DFT results

kesterite copper zinc tin sulphide, Ru_{Zn} center, substitution level 1/5
functional: PBEsol+DMFT
largest persistent d-electron local moment in the paramagnet: 1.480 Bohr magnetons
maximum short-time (τ = 0) d-shell moment: 1.933 Bohr magnetons